Calculated properties

Task: estimate the r2SCAN+rVV10 result for SrI2 (Pbca).
Answer: Bader partial charge averaged over Sr sites 1.56 e and Bader partial charge averaged over I sites -0.78 e